* CoSrGe(213) slab (space group I41md): DFT-r2SCAN surface energy 0.9 J/m²
* Fe4Mo4GeSi3(210) slab (space group Pmn21): DFT-r2SCAN surface energy 2.3 J/m²